Fe2CuGe (P-3m1) by DFT-r2SCAN => theoretical density 8.18 g/cm^3, energy above the convex hull of competing phases 20 meV per atom, electronic DOS g(EF) 0.36 per eV per atom
Y2ScZrO5N (P-6m2) by DFT-r2SCAN => compression modulus 171 GPa
Ho2Te5O13 (P-1) by r2SCAN+rVV10 => shear elastic modulus 34 GPa, E 83 GPa
BiRuTaO7 (P1) by r2SCAN+rVV10 => magnetic moment per atom 0.02 μ_B/atom